Computed values

Task: estimate the ωB97X-D3(BJ) result for gaseous GaH2(NHMe)⁺ (doublet, cation of: dihydrido(methylamido)gallium).
Answer: Hirshfeld charge of the gallium atom 0.67 e, Hirshfeld charge of each terminal hydrogen attached directly to the central gallium -0.06 e, Hirshfeld charge on the methylamido ligand 0.45 e, Hirshfeld spin population on the Ga atom 0.05, Hirshfeld spin on each terminal H bound directly to the central Ga 0 and Hirshfeld spin population on the methylamido ligand 0.96

Task: estimate the ωB97X-D3(BJ) result for gaseous Ga(SiH3)2⁻ (singlet, anion of: bis(silyl)gallium).
Answer: Hirshfeld charge of the gallium atom -0.22 e and Hirshfeld charge on each silyl ligand -0.39 e

Task: estimate the ωB97X-D3(BJ) result for gaseous GaCl2(NMe3) (name: dichloro(trimethylamine)gallium).
Answer: Hirshfeld charge of the gallium atom 0.26 e, Hirshfeld net atomic charge on each chlorine -0.28 e, Hirshfeld charge on the trimethylamine ligand 0.30 e, Hirshfeld spin population on the Ga atom 0.69, Hirshfeld spin population on each Cl atom 0.10 and Hirshfeld spin population on the trimethylamine ligand 0.1

Task: estimate the ωB97X-D3(BJ) result for gaseous GaHMe2⁻ (doublet, anion of: hydridodimethylgallium) (remark: the ion is at best metastable).
Answer: Hirshfeld charge of the gallium atom -0.07 e, charge from Hirshfeld population analysis on the lone H bound to the central Ga -0.22 e, sum of Hirshfeld atomic charges within each CH3 ligand -0.35 e, Hirshfeld spin population on the Ga atom 0.76, Hirshfeld spin population on the terminal H atom bonded to the central Ga 0.05 and sum of Hirshfeld atomic spin populations within each CH3 ligand 0.09

Q: What does ωB97X-D3(BJ) give for gaseous GaH2(NEt2)⁻ (doublet, anion of: (diethylamido)dihydridogallium) (remark: the ion is at best metastable)?
A: The Hirshfeld charge of the gallium atom is -0.08 e, the Hirshfeld charge of each terminal hydrogen attached directly to the central gallium is -0.21 e, the net Hirshfeld charge on the diethylamide ligand is -0.50 e, the Hirshfeld spin population on the Ga atom is 0.73, the Hirshfeld spin on each terminal H bound directly to the central Ga is 0.05 and the integrated Hirshfeld spin density on the diethylamido ligand is 0.16.

Task: estimate the ωB97X-D3(BJ) result for gaseous GaMe2(OPh)⁺ (doublet, cation of: dimethyl(phenoxo)gallium).
Answer: Hirshfeld charge of the gallium atom 0.66 e, sum of Hirshfeld atomic charges within each CH3 ligand -0.04 e, Hirshfeld charge on the phenoxo ligand 0.44 e, Hirshfeld spin population on the Ga atom 0.01, sum of Hirshfeld atomic spin populations within each CH3 ligand 0 and Hirshfeld spin population on the phenoxo ligand 0.98

Task: estimate the ωB97X-D3(BJ) result for gaseous GaOBr⁺ (doublet, cation of: bromooxogallium).
Answer: Hirshfeld charge of the gallium atom 0.94 e, Hirshfeld charge of the oxygen atom -0.09 e, Hirshfeld charge of the bromine atom 0.16 e, Hirshfeld spin population on the Ga atom 0.05, Hirshfeld spin population on the O atom 0.95 and Hirshfeld spin population on the Br atom 0.00

Task: estimate the ωB97X-D3(BJ) result for gaseous Ga(tBu)3⁻ (doublet, anion of: tris(tert-butyl)gallium).
Answer: Hirshfeld charge of the gallium atom 0.16 e, Hirshfeld charge on each tert-butyl ligand -0.38 e, Hirshfeld spin population on the Ga atom 0.61 and Hirshfeld spin population on each tert-butyl ligand 0.13

Q: What does ωB97X-D3(BJ) give for gaseous Ga(OEt)3⁻ (doublet, anion of: triethoxogallium)?
A: The Hirshfeld charge of the gallium atom is 0.29 e, the Hirshfeld charge on each ethoxo ligand is -0.43 e, the Hirshfeld spin population on the Ga atom is 0.69 and the Hirshfeld spin population on each ethoxo ligand is 0.1.

Q: What does ωB97X-D3(BJ) give for gaseous GaMeF2⁻ (doublet, anion of: difluoro(methyl)gallium)?
A: The Hirshfeld charge of the gallium atom is 0.15 e, the Hirshfeld charge on the CH₃ ligand is -0.30 e, the Hirshfeld net atomic charge on each fluorine is -0.42 e, the Hirshfeld spin population on the Ga atom is 0.75, the Hirshfeld spin population ρ_s(CH₃) is 0.15 and the Hirshfeld spin population on each F atom is 0.05.

Task: estimate the ωB97X-D3(BJ) result for gaseous GaMeF (name: fluoro(methyl)gallium).
Answer: Hirshfeld charge of the gallium atom 0.43 e, Hirshfeld charge on the CH₃ ligand -0.09 e, Hirshfeld charge of the fluorine atom -0.34 e, Hirshfeld spin population on the Ga atom 0.70, Hirshfeld spin population ρ_s(CH₃) 0.23 and Hirshfeld spin population on the F atom 0.07

Q: What does ωB97X-D3(BJ) give for gaseous GaMe⁺ (doublet, cation of: methylgallium)?
A: The Hirshfeld charge of the gallium atom is 0.81 e, the Hirshfeld charge on the CH₃ ligand is 0.19 e, the Hirshfeld spin population on the Ga atom is 0.53 and the Hirshfeld spin population ρ_s(CH₃) is 0.47.

Task: estimate the ωB97X-D3(BJ) result for gaseous GaH2Me⁻ (doublet, anion of: dihydrido(methyl)gallium).
Answer: Hirshfeld charge of the gallium atom -0.19 e, Hirshfeld charge of each terminal hydrogen attached directly to the central gallium -0.23 e, Hirshfeld charge on the CH₃ ligand -0.36 e, Hirshfeld spin population on the Ga atom 0.81, Hirshfeld spin on each terminal H bound directly to the central Ga 0.05 and Hirshfeld spin population ρ_s(CH₃) 0.09

Q: What does ωB97X-D3(BJ) give for gaseous GaH(PH3) (name: hydrido(phosphine)gallium)?
A: The Hirshfeld charge of the gallium atom is 0.06 e, the charge from Hirshfeld population analysis on the lone H bound to the central Ga is -0.20 e and the net charge on coordinated phosphine from Hirshfeld population analysis is 0.14 e.

Task: estimate the ωB97X-D3(BJ) result for gaseous GaHMe2 (name: hydridodimethylgallium).
Answer: Hirshfeld charge of the gallium atom 0.48 e, charge from Hirshfeld population analysis on the lone H bound to the central Ga -0.14 e and sum of Hirshfeld atomic charges within each CH3 ligand -0.17 e

Task: estimate the ωB97X-D3(BJ) result for gaseous GaMe(NH2)2⁻ (doublet, anion of: diamido(methyl)gallium) (remark: the ion is at best metastable).
Answer: Hirshfeld charge of the gallium atom 0.02 e, Hirshfeld charge on the CH₃ ligand -0.32 e, net Hirshfeld charge per NH₂ group -0.35 e, Hirshfeld spin population on the Ga atom 0.68, Hirshfeld spin population ρ_s(CH₃) 0.12 and Hirshfeld spin population per amido ligand 0.10

Q: What does ωB97X-D3(BJ) give for gaseous GaH2Cl (name: chlorodihydridogallium)?
A: The Hirshfeld charge of the gallium atom is 0.46 e, the Hirshfeld net atomic charge on each hydrogen is -0.11 e and the Hirshfeld charge of the chlorine atom is -0.24 e.

Task: estimate the ωB97X-D3(BJ) result for gaseous GaCl3(py) (name: trichloro(pyridine)gallium).
Answer: Hirshfeld charge of the gallium atom 0.40 e, Hirshfeld net atomic charge on each chlorine -0.26 e and Hirshfeld charge on the pyridine ligand 0.35 e

Task: estimate the ωB97X-D3(BJ) result for gaseous Ga(O2CH)⁺ (doublet, cation of: (formato)gallium).
Answer: Hirshfeld charge of the gallium atom 0.94 e, Hirshfeld charge on the formato ligand 0.06 e, Hirshfeld spin population on the Ga atom 0.75 and Hirshfeld spin population on the formato ligand 0.25

Q: What does ωB97X-D3(BJ) give for gaseous GaCl2(AsH3)⁺ (singlet, cation of: (arsine)dichlorogallium)?
A: The Hirshfeld charge of the gallium atom is 0.57 e, the Hirshfeld net atomic charge on each chlorine is -0.08 e and the Hirshfeld charge on the arsine ligand is 0.59 e.

Task: estimate the ωB97X-D3(BJ) result for gaseous GaHCl⁺ (singlet, cation of: chlorohydridogallium).
Answer: Hirshfeld charge of the gallium atom 0.93 e, Hirshfeld charge of the hydrogen atom 0.04 e and Hirshfeld charge of the chlorine atom 0.04 e

Q: What does ωB97X-D3(BJ) give for gaseous Ga(iPr) (name: isopropylgallium)?
A: The Hirshfeld charge of the gallium atom is 0.23 e and the net charge on the isopropyl ligand from Hirshfeld population analysis is -0.23 e.

Q: What does ωB97X-D3(BJ) give for gaseous GaH2Cl⁻ (doublet, anion of: chlorodihydridogallium)?
A: The Hirshfeld charge of the gallium atom is -0.13 e, the Hirshfeld net atomic charge on each hydrogen is -0.21 e, the Hirshfeld charge of the chlorine atom is -0.46 e, the Hirshfeld spin population on the Ga atom is 0.79, the Hirshfeld spin population on each H atom is 0.07 and the Hirshfeld spin population on the Cl atom is 0.07.

Task: estimate the ωB97X-D3(BJ) result for gaseous GaCl(OH2) (name: aquachlorogallium).
Answer: Hirshfeld charge of the gallium atom 0.23 e, Hirshfeld charge of the chlorine atom -0.34 e and Hirshfeld charge on the aqua ligand 0.10 e

Q: What does ωB97X-D3(BJ) give for gaseous GaMe(SH)⁺ (singlet, cation of: methyl(sulfanyl)gallium)?
A: The Hirshfeld charge of the gallium atom is 0.79 e, the Hirshfeld charge on the CH₃ ligand is 0.10 e and the net charge on the sulfhydryl group from Hirshfeld population analysis is 0.11 e.

Q: What does ωB97X-D3(BJ) give for gaseous Ga(MeCp)⁺ (doublet, cation of: (methylcyclopentadienyl)gallium)?
A: The Hirshfeld charge of the gallium atom is 0.52 e, the sum of Hirshfeld atomic charges over the MeCp ligand is 0.48 e, the Hirshfeld spin population on the Ga atom is 0.08 and the Hirshfeld spin population of the methylcyclopentadienyl group is 0.92.

Task: estimate the ωB97X-D3(BJ) result for gaseous GaH2(OiPr)⁻ (doublet, anion of: dihydrido(isopropoxo)gallium).
Answer: Hirshfeld charge of the gallium atom -0.07 e, Hirshfeld charge of each terminal hydrogen attached directly to the central gallium -0.21 e, q_Hirshfeld(OiPr) -0.50 e, Hirshfeld spin population on the Ga atom 0.76, Hirshfeld spin on each terminal H bound directly to the central Ga 0.07 and Hirshfeld spin population (N_α − N_β) of the iPrO moiety 0.10

Task: estimate the ωB97X-D3(BJ) result for gaseous GaMe2(dmp) (name: (3-dimethylaminopropyl)dimethylgallium).
Answer: Hirshfeld charge of the gallium atom 0.39 e, sum of Hirshfeld atomic charges within each CH3 ligand -0.22 e and Hirshfeld charge on the 3-dimethylaminopropyl ligand 0.05 e

Task: estimate the ωB97X-D3(BJ) result for gaseous Ga(OH)3⁺ (doublet, cation of: trihydroxogallium).
Answer: Hirshfeld charge of the gallium atom 0.93 e, q_min (Hirshfeld, one OH ligand) -0.08 e, highest Hirshfeld charge on an OH ligand 0.09 e, Hirshfeld spin population on the Ga atom 0.00, minimum hydroxo ligand spin population (Hirshfeld) 0.00 and highest Hirshfeld fragment spin population among the hydroxido ligands 0.53

Q: What does ωB97X-D3(BJ) give for gaseous GaBr3(PMe3)⁺ (doublet, cation of: tribromo(trimethylphosphine)gallium)?
A: The Hirshfeld charge of the gallium atom is 0.38 e, the Hirshfeld net atomic charge on each bromine is -0.08 e, the Hirshfeld charge on the trimethylphosphine ligand is 0.87 e, the Hirshfeld spin population on the Ga atom is 0.06, the Hirshfeld spin population on each Br atom is 0.08 and the Hirshfeld spin density on the trimethylphosphine ligand is 0.71.

Task: estimate the ωB97X-D3(BJ) result for gaseous Ga(iPr)2 (name: diisopropylgallium).
Answer: Hirshfeld charge of the gallium atom 0.29 e, Hirshfeld charge on each isopropyl ligand -0.15 e, Hirshfeld spin population on the Ga atom 0.69 and Hirshfeld spin population on each isopropyl ligand 0.15

Task: estimate the ωB97X-D3(BJ) result for gaseous GaMe(tBu)⁺ (singlet, cation of: (tert-butyl)(methyl)gallium).
Answer: Hirshfeld charge of the gallium atom 0.79 e, Hirshfeld charge on the CH₃ ligand 0.04 e and Hirshfeld partial charge of the t-Bu group 0.16 e